{"formula": "a free-standing (001) film of 4 cation layers cut from polar orthorhombic (Pca21) Hf0.5Zr0.5O2", "case": "polar axis c, Hf and Zr in alternate planes, 1×2 cell, with 1 × (O²⁻ added on the positive face and O²⁻ taken off on the negative face) per 53 Å² cell", "xc": "PBEsol on r²SCAN+rVV10 geometries", "remark": "not checked against measurements; it may have no barrier to the lower form; rough, as the bare film leaves this phase; only metastable", "reaction energy per pair of charges placed on the surfaces, relative to the clean slab (negative if favourable) [eV]": 2.659}
{"formula": "a free-standing (001) film of 6 cation layers cut from polar orthorhombic (Pca21) HfO2", "case": "polar axis c, with 4 H2O taken up on each face per 26 Å² cell, faces named by its polarization as cut", "xc": "PBEsol on r²SCAN+rVV10 geometries", "remark": "the same calculation in r2SCAN+rVV10 missed its lab check; the film left that phase as it relaxed, and what it became depends on the search; rough, as the bare film leaves this phase", "E_ads per H2O on the clean slab (negative if exothermic) [eV]": -1.061}
{"formula": "free-standing (001) slab of polar orthorhombic (Pca21) ZrO2 with 2 cation layers", "case": "c is the polar axis, 2 O per 27 Å² exchanged for F on each surface (2 F per O), faces assigned from the as-cleaved polarization", "xc": "PBEsol on r²SCAN+rVV10 geometries", "remark": "not checked against measurements; the film left that phase as it relaxed, and what it became depends on the search; rough, as the bare film leaves this phase", "substitution energy per O replaced with 2 F, relative to the clean slab, with HF as reactant and H2O as by-product (negative if exothermic) [eV]": -2.167}